Computed values

With HSE06@PBE, we obtain for the (100) surface of In2AlAs3 (I-4m2) (6.4 Å film) a calculated energy gap of 0.93 eV. Calculations on Pb₃CdSeSTe₂ (P1, No. 1) with PET-OMAD-S (machine-learned potential) yield a Voigt–Reuss–Hill shear modulus of 20.04 GPa, a Young's modulus (Voigt–Reuss–Hill average) of 52.77 GPa, a highest Gamma-point phonon wavenumber of the calculated cell of 181.2 cm⁻¹, a Pb₃CdSe₂Te₂–Pb₃CdS₂Te₂ mixing energy (R3̄m endmembers as reference) of 1.319 meV/atom, a polycrystalline Poisson's ratio ν (Hill average) of 0.316 and a longitudinal wave velocity of the polycrystalline aggregate of 3.052 km/s. With DFT-PBE, we obtain for Ge3Si7 (Cm) a lattice parameter a of 13.03 Å, a unit-cell parameter b of 3.929 Å, a length of lattice vector c of 9.622 Å and a β (conventional cell) of 119.5 °. With DFT-PBE, we obtain for Ni₃AgIn₈ (P422, No. 89) an electronic density of states near the Fermi level (within about 0.4 eV) of 0.502 states/eV per atom and an AgIn₂–NiIn₂ mixing energy (I4/mcm endmembers as reference) of 20.52 meV/atom.